Calculated properties

* C15H13Cl3N4O3S in P-1: r2SCAN+rVV10 distance between the nearest hydrogen and nitrogen atoms 1.01 angstrom, distance between the nearest carbon and hydrogen atoms 1.08 angstrom, distance between the nearest carbon and oxygen atoms 1.23 angstrom, distance between the nearest carbon and nitrogen atoms 1.32 angstrom, d_NN(C–C) 1.38 angstrom, distance between the nearest carbon and sulfur atoms 1.65 angstrom
* CaHg2Br6 in C2/c: r2SCAN+rVV10 distance between the nearest mercury and bromine atoms 2.58 angstrom, distance between the nearest calcium and bromine atoms 2.85 angstrom